{"formula": "Co–Os pair (neutral atoms, isolated)", "case": "lowest electronic state found, interaction energy divided by the bare nuclear Coulomb repulsion", "xc": "scalar-relativistic r²SCAN", "remark": "not checked against measurements; r2SCAN's free Co atom has a configuration that isn't the lowest in CCSD(T); lacks spin-orbit coupling, which matters here", "screening function φ(1.6 Å)": 0.000149, "screening function φ(1.8 Å)": -9.62e-05, "screening function φ(2 Å)": -0.000189}
{"formula": "the gas-phase dissociation ZrHCl2⁻ → ZrHCl⁻ + Cl", "xc": "ωB97M-V//ωB97X-D3(BJ)", "remark": "not checked against measurements; a ground state's spin is unsure", "dissociation energy at 0 K [eV]": 5.53}
{"formula": "N₂ bound to the Si-terminated (210) face of HfSi (unit cell with b < c < a)", "xc": "RPBE//rev-vdW-DF2", "remark": "the same calculation in rev-vdW-DF2 missed its lab check on binding energies", "Gibbs free energy change on adsorption (harmonic) at 200 °C and 10 Pa [eV]": 0.71, "Gibbs free energy change on adsorption (harmonic) at 300 °C and 10 Pa [eV]": 0.92, "Gibbs free energy change on adsorption (harmonic) at 400 °C and 10 Pa [eV]": 1.13}
{"formula": "a-InGaZnO₄", "case": "In atom (bonded to 4 O; to 5 O without the defect; 2.33 Å from the defect) at an O vacancy (charge +2; the missing O was bonded to 2 In and 1 Ga; nearest metals In at 2.3 Å, In at 2.5 Å, Ga at 3.0 Å, In at 3.2 Å and Ga at 3.4 Å)", "xc": "r²SCAN", "remark": "such values missed their lab check, which had only other elements; a learned potential made the glass", "nuclear quadrupole interaction constant C_Q(¹¹⁵In) [MHz]": 140, "quadrupolar asymmetry parameter ηQ": 0.48}
{"formula": "Hf–Pt pair (neutral atoms, isolated)", "case": "lowest electronic state found, classical scattering, repulsive part of the potential, Hf projectile on a stationary Pt target, lab-frame energy", "xc": "scalar-relativistic r²SCAN", "remark": "not checked against measurements", "nuclear stopping cross-section εn at an incident energy of 191 eV [eV Å²]": 492, "nuclear stopping cross-section εn at an incident energy of 574 eV [eV Å²]": 1010, "nuclear stopping cross-section εn at an incident energy of 1915 eV [eV Å²]": 2060, "nuclear stopping cross-section εn at an incident energy of 5745 eV [eV Å²]": 3670}
{"formula": "P in place of one N atom 0.8 Å below the N-terminated ε-TaN(10-11) surface", "xc": "r²SCAN+rVV10 on rescaled rev-vdW-DF2 geometries", "remark": "the same calculation in rev-vdW-DF2 missed its lab check on pure metals", "substitution energy (P taken from gaseous PH3 minus 3/2 H2, N returned to gaseous NH3 minus 3/2 H2) [eV]": 0.13, "energy of segregation from the corresponding site 4.8 Å deep to this site (negative if favorable) [eV]": -3.14}
{"formula": "bare W(110)", "case": "reaction MoO2Cl2 → MoOCl2* + O* at a full inhibitor layer of pyridine (bound by pyridine → C5H4N* + ½ H2; 4.7 per nm²), 1.48 nm² cell, gas at 10 Pa", "xc": "transition-state theory on optB88-vdW//r²SCAN+rVV10", "remark": "not checked against measurements; from a constrained structure, not a true saddle; the adsorbed precursor is ionized, so this holds only at about one per cell; the inhibitors move aside, over an unknown barrier; the product can fall back, so it assumes a further step that takes 1 s; the rate leaves out the wait in a deeper state, so may be far too fast; the top may be a constrained point on the way into the layer; with estimated vibrations", "lg(r_net / s⁻¹) per site, competing pathways excluded, T = 250 °C": -4.4, "lg(r_net / s⁻¹) per site, competing pathways excluded, T = 400 °C": -6.6, "lg(r_net / s⁻¹) per site, competing pathways excluded, T = 550 °C": -7.9}
{"formula": "CH₃NH₂* on Mo(110)", "xc": "detailed balance with unit sticking on optB88-vdW//rev-vdW-DF2", "remark": "the same calculation in rev-vdW-DF2 missed its lab check on binding energies", "log₁₀ of the desorption rate coefficient in s⁻¹ at 200 °C": 3.3, "log₁₀ of the desorption rate coefficient in s⁻¹ at 300 °C": 5.5, "log₁₀ of the desorption rate coefficient in s⁻¹ at 400 °C": 7.1}
{"formula": "a-In₂O₃", "case": "In atom (bonded to 6 O; 3.89 Å from the defect) at interstitial H (charge -1; as a hydroxyl; nearest metals In at 2.9 Å, In at 2.9 Å, In at 2.9 Å, In at 3.0 Å and In at 3.0 Å)", "xc": "LAK on r²SCAN geometries", "remark": "such values missed their lab check, which had only other elements; a learned potential made the glass; it may ionize in a larger cell; metals trap two of the electrons, and in HSE06 such forms are almost never as stable as charge +1; includes a lasting rearrangement of the glass; the sign means little, as η is near 1", "nuclear quadrupole interaction constant C_Q(¹¹⁵In) [MHz]": -272}
{"formula": "amorphous SiO₂ with 4.1×10¹⁴ OH/cm²", "case": "bis(ethylcyclopentadienyl)ruthenium adsorbed on a full inhibitor layer of bis(dimethylamino)dimethylsilane (bound by SiMe2(NMe2)2 + H* → SiC4H12N* + C2H7N; 2.1 per nm²), 1.45 nm² supercell, gas pressure 10 Pa", "xc": "transition-state theory on HSE06-D3(BJ)//r²SCAN+rVV10", "remark": "not checked against measurements; one patch of a glass that a learned potential made; the slab has a lower form; with estimated vibrations", "log10 of the equilibrium fractional coverage by the intact molecule at 250 °C, ignoring reactions": -6.9}
{"formula": "gas-phase dissociative electron attachment e⁻ + ScCl3(NHMe2) → ScCl2(NHMe2)⁻ + Cl", "xc": "PBE0-D3(BJ)//ωB97X-D3(BJ)", "remark": "not checked against measurements; a ground state's spin is unsure", "thermochemical threshold Eth(0 K) [eV]": 4.99}
{"formula": "L12 Al₃Sc Σ5 (210)[001] STGB containing Co substituted for Sc", "case": "solute coverage 2.68 atoms/nm²", "xc": "LAK + Landauer transport", "remark": "the same calculation in r2SCAN missed its lab check on pure metals' clean boundaries; may not be converged", "ΔRA relative to the clean boundary [fΩ m²]": 1.1, "areal resistance [fΩ m²]": 2.66, "average reflection probability R [%]": 60.4, "Landauer conductance divided by cross-sectional area [×10¹⁵ S/m²]": 0.2272}
{"formula": "scandium substituting for gallium at the 180-degree domain wall on (101̄0) in wurtzite GaN", "case": "zigzag-type IDB*, defect charge state 0, defect coverage of one per 99 Å² of wall", "xc": "HSE06 on r²SCAN+rVV10 geometries", "remark": "not checked against measurements", "E_bind (defect–wall, positive when attractive) [eV]": 0.112, "magnitude of the defect energy difference between the two domains [eV]": 0.000}
{"formula": "bare Rh(111) surface", "case": "intact adsorbed H2Se, surface coverage 1.01 nm⁻²", "xc": "r²SCAN on r²SCAN+rVV10 geometries", "remark": "at best metastable, as a reacted form is lower", "work function (WF) of the surface with the adsorbed species [eV]": 4.46}
{"formula": "the aqueous cleavage of the Si-O bond of Si(CH=CH2)(OH)2-OSiH3 (a cluster model of a low-k film or a silane's monolayer) by water", "case": "3 further explicit waters, in pure water, associative path", "xc": "r²SCAN-D4/SMD//B3LYP-D4", "remark": "this method missed its lab check; in ωB97M-V/SMD it lies below a neighboring minimum, so is no barrier from that side", "ΔG(separated reactants → TS1) for Si-O formation with 2 H transfers at 25 °C [kJ mol⁻¹]": 78.7, "Gibbs energy of the Si–O cleavage/H-transfer transition state TS2 at 25 °C relative to the reactants at infinite separation [kJ mol⁻¹]": 80.0}
{"formula": "rock salt ScN", "xc": "rev-vdW-DF2", "remark": "not checked against measurements", "harmonic ΔG of formation from Sc(s) + N₂(g) at 200 °C and 1 bar N₂ [eV per atom]": -1.867, "harmonic ΔG of formation from Sc(s) + N₂(g) at 300 °C and 1 bar N₂ [eV per atom]": -1.817, "harmonic ΔG of formation from Sc(s) + N₂(g) at 400 °C and 1 bar N₂ [eV per atom]": -1.767}
{"formula": "unimolecular decomposition of RuF(CO)₃(g) to Ru(CO)₃(g) and F(g)", "xc": "B2GP-PLYP-D3(BJ)//ωB97X-D3(BJ)", "remark": "not checked against measurements", "BDE(0 K) [eV]": 3.93}
{"formula": "SiMe3(NEt2) adsorbed on Ru(0001), with a full layer of H in fcc hollows", "case": "coverage 0.99 per nm², reacted: SiC7H20N (with H from the surface, unbound)", "xc": "r²SCAN+rVV10", "remark": "not checked against measurements; other products may be lower", "reactive adsorption energy E_ads vs. gas-phase adsorbate (more negative = stronger binding) [eV]": -0.77}
{"formula": "wurtzite ZnO with Li on 8.33% of the cation sites and B on 8.33% of the cation sites", "case": "stress-free, one quasi-random Zn40Li4B4O48 cell, single domain", "xc": "r²SCAN", "remark": "not checked against measurements", "elastic stiffness constant C11 [GPa]": 169, "elastic stiffness constant C12 [GPa]": 94, "elastic stiffness constant C13 [GPa]": 87, "elastic stiffness constant C33 [GPa]": 190, "elastic stiffness constant C44 [GPa]": 37}
{"formula": "undoped tetragonal HfO₂ (P42/nmc) with charge-uncompensated vacancies on 1.56% of O sites", "case": "epitaxially matched to polar-phase (111) at +2% in-plane biaxial strain, oriented to minimize its own energy, Hf₃₂O₆₃ cell", "xc": "LDA", "remark": "not checked against measurements; the tetragonal cell is distorted, and is tetragonal only on average", "direction-averaged optical permittivity": 5.30}
{"formula": "H/Si₀.₅Ge₀.₅(100)-(2×1) with two H per dimer, one on each atom", "case": "O atom (in C2H5O; bonded to C, and to Si of the surface) of reacted MeCHO (turned into C2H5O (with H from the slab, on Si)), surface coverage 0.82 nm⁻²", "xc": "PBEsol ΔSCF on r²SCAN+rVV10 geometries", "remark": "one random arrangement of the alloy; other products may be lower", "O 1s core-level binding energy (CLBE, from the surface's pre-adsorption vacuum level, aligned to one measured peak) [eV]": 536.28}
{"formula": "HfZrO4", "sg": "Pc", "case": "interstitial H, polar orthorhombic phase, Hf and Zr in alternate (001) planes, charge 0, spin 1/2, about C1 symmetry, nucleus: Zr with 7 O at 2.03 to 2.29 Å, 3.55 Å from the atom with the most spin", "xc": "PBEsol on HSE06 geometries", "remark": "hardly checked against measurements for such a metal; this charge is never the stable one; the orbital term is left out, and may be large; the isotropic part lacks core polarization", "b(⁹¹Zr) (axial hf coupling, A∥ = a + 2b) [MHz]": -0.77}
{"formula": "a (110) superlattice of rutile TiO2 and ZrO2", "case": "1 and 1 cation planes in turn, stress-free, space group Pc, the ideal rutile cell's axes a ≤ b, single domain at 0 K and fixed strain", "xc": "LDA", "remark": "the same calculation in r2SCAN+rVV10 missed its lab check; the cell is polar, so this may be a frozen ferroelectric's response; undoped rutile TiO2 comes out much too soft", "out-of-plane εr between E = ±1 MV/cm": 52.4, "out-of-plane polarisation induced by a field of 1 MV/cm [μC/cm2]": 4.55, "Wst (1 MV/cm, E ⊥ layers) [J/cm³]": 2.27}
{"formula": "isolated slab of 6 cation layers cut parallel to the (2̄01) plane of β-Ga₂O₃ (space group C2/m)", "case": "Miller indices referred to a 12.2 × 3.0 × 5.8 Å cell, 2×1 surface cell, 2 H₂O adsorbed per 45 Å² cell on each surface", "xc": "one-shot HSE06 on r²SCAN+rVV10 orbitals and geometries", "remark": "the same calculation in r2SCAN+rVV10 missed its lab check", "surface energy γ (mean of both faces, relative to the crystal and free H2O at 0 K) [J m-2]": -0.05, "energy of adsorption on the initially bare film, per H₂O (negative when energetically favoured) [eV]": -1.396}
{"formula": "gas-phase reaction P(OiPr)3 + NH3 → P(NH2)(OiPr)2 + iPrOH", "xc": "transition-state theory on ωB97M(2)//PBE0-D3(BJ)", "remark": "not checked against measurements; the barrier from the reactants' complex may be much higher", "log10 k_eff (s⁻¹) per molecule at 100 Pa co-reactant pressure and 200 °C": -22.3, "log10 k_eff (s⁻¹) per molecule at 100 Pa co-reactant pressure and 300 °C": -18.1, "log10 k_eff (s⁻¹) per molecule at 100 Pa co-reactant pressure and 400 °C": -15.1}
{"formula": "gaseous ScCp3", "case": "name: tris(cyclopentadienyl)scandium", "xc": "ωB97X-D3(BJ)", "center-to-ligand d_min(Sc–C) [Å]": 2.515, "maximum Sc–C distance (central atom to ligand) [Å]": 2.623, "cyclopentadienyl–scandium–cyclopentadienyl angle [deg]": 120}
{"formula": "Tc–Tl pair (neutral atoms, isolated)", "case": "state: lowest found, energy reference: free atoms", "xc": "scalar-relativistic Hartree-Fock", "remark": "not checked against measurements; lacks spin-orbit coupling, which matters here", "interaction energy at a separation of 1.1 Å [eV]": 188.4, "interaction energy at a separation of 1.2 Å [eV]": 126.3, "interaction energy at a separation of 1.3 Å [eV]": 86.47, "interaction energy at a separation of 1.4 Å [eV]": 59.89, "interaction energy at a separation of 1.5 Å [eV]": 41.66, "interaction energy at a separation of 1.6 Å [eV]": 28.76}
{"formula": "gas-phase ligand-exchange reaction HfI₄ + BH₃ → HfHI₃ + BH₂I", "xc": "ωB97X-D3(BJ)", "reacting Hf-I bond length in reactant 1 [Å]": 2.64, "Mayer bond order of the reacting Hf-I bond in the first reactant": 1.26, "Hirshfeld partial charge on the Hf atom of the first reactant [e]": 0.39, "length of the reacting B–H bond in the second reactant [Å]": 1.20, "Mayer bond order of the second reactant's reacting boron–hydrogen bond": 0.98, "Hirshfeld charge of the boron atom in the second reactant [e]": 0.18}
{"formula": "GaAs", "sg": "F4̄3m", "case": "ordered alloy with beryllium at a site fraction x = 1/8 on the gallium sublattice, electrically neutral F4̄3m cell of Ga₇BeAs₈, shear loading along [112̄] on (111), fully relaxed apart from the imposed shear", "xc": "r²SCAN", "strain normal to the shear plane at 21% shear strain [%]": -0.2, "strain normal to the shear plane at 24.5% shear strain [%]": -0.3, "strain normal to the shear plane at 28% shear strain [%]": -0.4, "strain normal to the shear plane at 31.5% shear strain [%]": -0.5, "strain normal to the shear plane at 35% shear strain [%]": -0.7, "strain normal to the shear plane at 38.5% shear strain [%]": -0.8}
{"formula": "polar orthorhombic (Pca21) HfO2 with Ca on 3.12% of the cation sites and compensating vacancies on 1.56% of the O sites", "case": "(111) film at +3% biaxial strain, one quasi-random Hf31CaO63 cell, uniform polarization reversal with the polar and spacer layers swapping roles", "xc": "LDA", "remark": "the same calculation in r2SCAN+rVV10 missed its lab check; another path to the same state is lower; real films switch at far lower fields", "theoretical intrinsic coercivity from the steepest slope of the polarization-reversal path, forward [MV/cm]": 16.2, "intrinsic coercive field from the maximum slope of the switching path, backward [MV/cm]": 15.3}
{"formula": "CH₃C(CH₂)N adsorbed on the Si-terminated Mo₃Si(110) surface", "xc": "rev-vdW-DF2", "q_ads (Bader) [e]": -1.79, "ΔWF on adsorption, 1.35 nm² per adsorbate [eV]": -0.38, "wavenumber of the stiffest harmonic adsorbate mode [cm^-1]": 3020}
{"formula": "ReOBr⁻(g) → ReBr⁻(g) + O(g)", "xc": "ωB97M-V//ωB97X-D3(BJ)", "remark": "not checked against measurements; includes a large, rough spin-orbit shift", "dissociation energy at 0 K [eV]": 6.83}